DFT results

With a photodiode's simulation (drift-diffusion, with HSE06's gap and carriers and r2SCAN's spectrum), we obtain for Ba2SrMoO6 [P21/c] (wavelength: 248, thickness: 2000, diameter: 50, bias: 3, gap: HSE06, bands: hse06) a photodiode bandwidth of 1.04 GHz, a quantum efficiency at 248 nm of 100 %, a bandwidth-efficiency product of 1.04 GHz and a saturation current density of 162.6 A/cm².

With a photodiode's simulation (drift-diffusion, with HSE06's gap and AMSET on r2SCAN's bands), we obtain for monoclinic Mg2Te3O8 [C2/c, monoclinic] a photodiode bandwidth of 1.42 GHz, a bandwidth-efficiency product of 1.42 GHz, a saturation current density of 239.6 A/cm² and a quantum efficiency at 193 nm of 100 %.

With a photodiode's simulation (drift-diffusion, with HSE06's gap and carriers and r2SCAN+rVV10's spectrum), we obtain for monoclinic PbGe3Se4 [Pm, monoclinic] (remark: for evenly absorbed light, since the calculation absorbs none) a photodiode bandwidth of 2.58 GHz and a saturation current density of 955.4 A/cm².

Calculations on orthorhombic barium metasilicate with a photodiode's simulation (drift-diffusion, with HSE06's gap and AMSET on r2SCAN's bands) (remark: for evenly absorbed light, since the calculation absorbs none) yield a photodiode bandwidth of 0.05 GHz and a saturation current density of 15.4 A/cm².